Simulation summary

Within r2SCAN, an ordered alloy with Pb substituting for 1 of 16 W atoms in W (space group Im-3m) (uncharged W15Pb ordered cell, symmetry Pm-3m, pulled along [100] under uniaxial stress) is found to have an energy relative to the unstrained structure at 15% tensile strain of 232.4 meV/atom, an energy relative to the unstrained structure at 17.5% tensile strain of 284.4 meV/atom, an energy relative to the unstrained structure at 18.8% tensile strain of 310.2 meV/atom and an energy relative to the unstrained structure at 20% tensile strain of 334.8 meV/atom.
Within PBEsol on r2SCAN geometries, the Si primary knock-on atom (PKA) in Si3N4 (β-Si3N4 type, single 106 eV recoil event from a site 4-fold coordinated by N, 182-atom simulation cell at 0 K, initial velocity tilted ≈3° from [0001] and 31° from head-on with a bonded atom, Si lying 2.9 Å along the initial line of flight and 0.1 Å off it) (remark: not checked against measurements) is found to have an excess energy of the relaxed damaged cell over the undamaged cell of 17.21 eV.
Within r2SCAN, a pair of Mg atoms, each substituting for Cu, in cubic Cu (space group Fm-3m) (cell with 108 lattice sites, actual separation 2.71 Å, nominal site separation 2.53 Å, 4 mutual host neighbours) is found to have a change in relaxation volume upon pair formation of 1.2 Å^3, a largest shift in position of any host atom of 0.08 Å, a partial charge on magnesium from Bader analysis of 1.52 e, a shortest magnesium-copper distance of 2.52 Å and a Mg off-site displacement of 0.09 Å.
Within transition-state theory on PBEsol, a single Ti atom adsorbed on Ir(110) (remark: the same calculation in r2SCAN+rVV10 missed its lab check on barriers) is found to have a single-path hopping rate in the second most favorable direction at 25 °C of 1.2e-12 s⁻¹, a single-path hopping rate in the second most favorable direction at 100 °C of 8.8e-08 s⁻¹, a single-path hopping rate in the second most favorable direction at 250 °C of 0.032 s⁻¹ and a single-path hopping rate in the second most favorable direction at 400 °C of 38 s⁻¹.
An iodine-on-selenium substitution (I_Se) in cubic ordered Mg0.25Zn0.75Se (space group P-43m) (ordered alloy) was studied in HSE06, where its d_NN(I–Mg) at q = +1 equals 2.79 Å and its I off-site displacement, q = +1 equals 0.01 Å.
gaseous Ru(dmae)2 (name: bis(2-dimethylaminoethoxo)ruthenium) was studied in G0W0@ωB97X-D3(BJ)//ωB97X-D3(BJ) (remark: not checked against measurements; a ground state's spin is unsure), where its ionisation energy of occupied level 13, counted from the highest, degenerate levels grouped equals 10.2 eV, its ionisation energy of occupied level 14, counted from the highest, degenerate levels grouped equals 10.3 eV, its ionisation energy of occupied level 15, counted from the highest, degenerate levels grouped equals 11.2 eV, its ionisation energy of occupied level 16, counted from the highest, degenerate levels grouped equals 12.5 eV, its ionisation energy of occupied level 17, counted from the highest, degenerate levels grouped equals 12.6 eV and its ionisation energy of occupied level 18, counted from the highest, degenerate levels grouped equals 12.8 eV.
interstitial H near the interface of Al2O3 on Al0.25Ga0.75N(0001) (2.1 Å into the amorphous Al2O3 from interface 2, the N face, (000-1), of Al0.25Ga0.75N against Al2O3, bonded to 1 O at charge +1, bonded to 2 Al at charge -1) was studied in HSE06 (remark: one site in one model; a metastable level; its depth differs with its charge; this method missed its lab check), where its defect transition level (0/-1) above E_V of Al0.25Ga0.75N equals 1.31 eV, its CTL (0/-1) depth below the Al0.25Ga0.75N CBM equals 2.41 eV, its (0/-1) charge transition level above the a-Al2O3 VBM equals 2.16 eV and its E_C − E_t (0/-1, a-Al2O3) equals 3.27 eV.
Within r2SCAN, F on C's site next to Sc on Si's site in 4H-SiC (space group P63mc) (4H polytype, charge +2, on the C site with 4 Si at 1.88 to 1.90 Å and the Si site with 4 C at 1.88 to 1.89 Å, atom: F with 3 Si at 1.87 to 2.35 Å and 1 Sc at 2.09 Å, part of the defect) is found to have a net Bader charge on F in the ground state of -0.91 e.